DFT results

| Crystal | Space group | Method | Result |
|---|---|---|---|
| CsKGeSe2S | C2/m | r2SCAN+rVV10 | electric field gradient V_zz at Cs 4.94 ×10²¹ V/m²; EFG asymmetry parameter η at the Cs site 0.59; absolute value of the nuclear quadrupole coupling constant of cesium 0.410 MHz; highest Cs NQR frequency 0.085 MHz; electric field gradient V_zz at K 0.68 ×10²¹ V/m²; EFG asymmetry parameter η at the K site 0.47 |
| Y2Ni2B2CN | #99 | r2SCAN | electric field gradient V_zz at N -1.18 ×10²¹ V/m²; EFG asymmetry parameter η at the N site 0.00; absolute value of the nuclear quadrupole coupling constant of nitrogen 0.582 MHz; highest N NQR frequency 0.437 MHz |
| SrAmHfTiO6 | F-43m | r2SCAN+U | electric field gradient V_zz at Sr 0.00 ×10²¹ V/m²; electric field gradient V_zz at Am 0.00 ×10²¹ V/m²; electric field gradient V_zz at Hf 0.00 ×10²¹ V/m²; electric field gradient V_zz at Ti 0.00 ×10²¹ V/m²; electric field gradient V_zz at O 0.82 ×10²¹ V/m²; EFG asymmetry parameter η at the O site 0.30 |
| Hf3Ni3Sb4 | #220 | r2SCAN | electric field gradient V_zz at Hf 11.0 ×10²¹ V/m²; EFG asymmetry parameter η at the Hf site 0.00; absolute value of the nuclear quadrupole coupling constant of hafnium 896 MHz; highest Hf NQR frequency 192 MHz; electric field gradient V_zz at Ni 1.84 ×10²¹ V/m²; EFG asymmetry parameter η at the Ni site 0.00 |
| ScHf2Fe4Ge4 | Immm | r2SCAN | electric field gradient V_zz at Sc -1.35 ×10²¹ V/m²; EFG asymmetry parameter η at the Sc site 0.70; absolute value of the nuclear quadrupole coupling constant of scandium 7.20 MHz; highest Sc NQR frequency 1.46 MHz; electric field gradient V_zz at Hf -10.9 ×10²¹ V/m²; EFG asymmetry parameter η at the Hf site 0.21 |
| La2Rh2Zn | #127 | r2SCAN | electric field gradient V_zz at Zn 5.06 ×10²¹ V/m²; EFG asymmetry parameter η at the Zn site 0.00; absolute value of the nuclear quadrupole coupling constant of zinc 14.9 MHz; highest Zn NQR frequency 4.48 MHz |
| CsLiReBr6 | #163 | r2SCAN+rVV10 | electric field gradient V_zz at Cs -7.20 ×10²¹ V/m²; EFG asymmetry parameter η at the Cs site 0.01; absolute value of the nuclear quadrupole coupling constant of cesium 0.597 MHz; highest Cs NQR frequency 0.128 MHz; electric field gradient V_zz at Li 0.011 ×10²¹ V/m²; EFG asymmetry parameter η at the Li site 0.11 |
| mercury(I) bromide | #139 | r2SCAN+rVV10 | electric field gradient V_zz at Br 26.4 ×10²¹ V/m²; EFG asymmetry parameter η at the Br site 0.00; absolute value of the nuclear quadrupole coupling constant of bromine 197 MHz; highest Br NQR frequency 98.4 MHz |